Q: What does optPBE-vdW give for Rh4Al (I4/m) (remark: doubtful: it includes the strain energy of another functional's geometry)?
A: The enthalpy of formation is -0.37 eV per atom.

Q: What does MACE-MPA-0 (machine-learned potential) give for SnIn4Ni15 (P4/mmm, no. 123)?
A: The enthalpy of formation is -0.08 eV per atom.